Task: estimate the r²SCAN result for AgZnHgI5 (P1, triclinic).
Answer: cell volume per atom 41.7 Å³/atom

Q: What does r2SCAN+SOC give for dihafnium silicide (I4/mcm, tetragonal) (-1% uniaxial strain parallel to [110])?
A: The cell volume per atom is 18.4 Å³/atom.